DFT results

Task: estimate the r2SCAN result for intermetallic TaAu2 in P6/mmm, no. 191.
Answer: lowest Γ-point phonon frequency excluding acoustic modes (imaginary reported as negative) 44.13 cm⁻¹

Task: estimate the MACE-MPA-0 (machine-learned potential) result for ordered Nb0.75Ta0.25Ti in P4/mmm, no. 123 (remark: doubtful: it relaxed to a cell whose proportions differ from the given one's by over 8%).
Answer: lowest Γ-point phonon frequency excluding acoustic modes (imaginary reported as negative) 36.63 cm⁻¹